According to DFT-LDA, the AbA BcB AbA polytype of 3-layer MoSe<sub>2</sub> (sites labeled bottom to top, uppercase for anions, carriers induced equally by top and bottom gates, Fermi-Dirac occupations at 300 K, frozen geometry) (remark: not checked against measurements) has a fraction of carriers in layer 1 from the bottom at a hole density of 0.3×10¹³ cm⁻² of 0.19, a fraction of carriers in layer 2 from the bottom at a hole density of 0.3×10¹³ cm⁻² of 0.61, a fraction of carriers in layer 3 from the bottom at a hole density of 0.3×10¹³ cm⁻² of 0.19, a fraction of the added charge held by layer 1 from the bottom with the stack doped to 0.3×10¹³ electrons per cm² of 0.30, a fraction of the added charge held by layer 2 from the bottom with the stack doped to 0.3×10¹³ electrons per cm² of 0.40 and a fraction of the added charge held by layer 3 from the bottom with the stack doped to 0.3×10¹³ electrons per cm² of 0.30.